Ti4GeSe10 (#164) (on the lattice of Ti4SnSe10) was studied in rev-vdW-DF2, where its DOS near E_F (about ±0.4 eV) equals 0.392 states/eV per atom.
Within r²SCAN, LaCuN3 (R-3m) (on the lattice of LaCuO3) is found to have a DOS near E_F (about ±0.4 eV) of 0.673 states/eV per atom.
IrV11 (#71) was studied in AM05, where its DOS near E_F (about ±0.4 eV) equals 1.250 states/eV per atom.
Within vdW-DF-C09, Al2Co7 (#164) (spins ferromagnetic) is found to have a DOS near E_F (about ±0.4 eV) of 1.295 states/eV per atom, a DOS spin polarization near E_F of -68.82 % and a maximum site-projected spin moment of 1.565 Bohr magnetons.